Computed values

Calculations on cubic AgRb3O in #221 with DFT (r2SCAN) yield an average volume per atom of 34.8 Å3/atom.